Simulation summary

Ir7Sb [Fm-3m] by r²SCAN → DOS near E_F (about ±0.2 eV) 0.756 states/eV per atom
intermetallic Li4AuCu3 [Pmm2] by PBEsol → DOS near E_F (about ±0.2 eV) 0.288 states/eV per atom
lithium calcium yttrium sulfide Li2CaY3S6 [C2/m] by r2SCAN-L → volume 20.7 A^3/atom
α-rhombohedral boron, -1.6% uniaxial deformation along [11-20] by r²SCAN → reciprocal of the direction-averaged inverse hole effective mass 0.268 m0, strain energy 2.733 meV atom⁻¹, uniaxial stress (tension positive) -7.594 GPa [measured: unstrained B (β-rhombohedral, R-3m): hole mass = 1.8 m_e]
Mg2AgAu3Cu10 [Cm] by r²SCAN → mean distance d_avg of the 12 nearest atoms from the Cu site 2.714 Å
Sn6H18F2N2Pd [C2/m], at 1.5 GPa by r2SCAN+rVV10 → volume 13.1 A^3/atom
Pu3Al [P4mm] by r²SCAN → DOS near E_F (about ±0.4 eV) 1.349 states/eV per atom, max. atomic spin moment m_s 4.463 μB
barium scandium gallium oxide Ba2Sc3GaO8 [P3], cell parameters taken from Ba2Al3GaO8 by HSE06 → mean nearest-neighbour distance 1.971 Å, mean distance d_avg of the 4 nearest atoms from the Sc site 1.901 Å